Calculations on a MgIn$_{2}$F$_{4}$(110) slab (C2/c, monoclinic) (In-terminated, with F beneath, from the bulk band edges) with r2SCAN yield a valence band maximum below the vacuum level of 4.21 eV.
With r²SCAN+rVV10, we obtain for the (10-10) surface of Ba3Sr3As2P4 (P-62m) (ending in Ba over 2 P, from the bulk band edges) a valence band maximum below the vacuum level of 2.68 eV.
With HSE06, we obtain for an orthorhombic CaHfO$_{3}$(010) slab (CaO-terminated, with O beneath, from the bulk band edges) a valence band maximum below the vacuum level of 5.63 eV.
Calculations on the (110) surface of Mg3Sn2O7 (Cmc21) (ending in O over Mg, from the bulk band edges) with HSE06 yield a valence band maximum below the vacuum level of 8.07 eV.
Calculations on a Mg$_{2}$ZnTe$_{3}$(101) slab (Cc, monoclinic) (Mg$_{2}$ZnTe$_{3}$-terminated, with Mg$_{2}$ZnTe$_{3}$ beneath, from the bulk band edges) with HSE06 yield a valence band maximum below the vacuum level of 6.11 eV.
With r2SCAN, we obtain for the (001) surface of CdZnGe2As4 (I-4) (ending in half a plane of CdGe over 2 As, from the bulk band edges) a valence band maximum below the vacuum level of 4.46 eV.
With r²SCAN+rVV10, we obtain for the (0001) surface of Bi2SeS2 (R-3m) (ending in S over Bi, from the bulk band edges) a valence band maximum below the vacuum level of 6.33 eV.
With r²SCAN+rVV10, we obtain for a HgZnTe$_{2}$(001) slab (I$\bar{4}$2d, tetragonal) (terminated by Hg (out of HgZn), with 2 Te beneath, from the bulk band edges) a valence band maximum below the vacuum level of 4.99 eV.